Task: estimate the DFT-r2SCAN result for the (0 1 0) surface plane of Ag<sub>2</sub>CrGaF<sub>8</sub> in #65 (3.8 Å film).
Answer: magnetic moment 0.25 μB/atom

Q: What does DFT-PBEsol give for Mg2Cu2HfSiO8 in C2/m?
A: The magnetic moment is 0.14 μB/atom.

Task: estimate the DFT (LDA) result for the (0 0 1) surface plane of FeB<sub>4</sub> in #58 (9.0 Å film).
Answer: magnetic moment 0.07 μB/atom

Task: estimate the DFT (LDA) result for the (1 0 0) surface plane of VGeSb in #129 (9.0 Å film).
Answer: magnetic moment 0.16 μB/atom

Q: What does DFT-HSE06 give for MoCu<sub>5</sub> in #155?
A: The magnetic moment is 0.41 μB/atom.

Task: estimate the DFT-r2SCAN result for the (0 1 0) surface plane of MnPt<sub>2</sub>Zn<sub>8</sub> in #71 (3.5 Å film) (remark: not the ground state).
Answer: magnetic moment 0.41 μB/atom

Task: estimate the DFT-HSE06 result for AgFeRh<sub>4</sub>Ga<sub>2</sub> in #123.
Answer: magnetic moment 0.64 μB/atom

Q: What does HISS give for the (100) surface of Na3CoO2 in P42/mnm (4.6 Å film)?
A: The magnetic moment is 0.33 μB/atom.